Task: estimate the DFT-r2SCAN result for Ag5Sn (space group R32, No. 155).
Answer: cell volume per atom 18.2 Å^3/atom

Task: estimate the DFT-PBEsol result for Li6S2Se (space group I4/mmm, No. 139) (ε_biax = -0.75% in the (001) plane).
Answer: cell volume per atom 15.7 Å^3/atom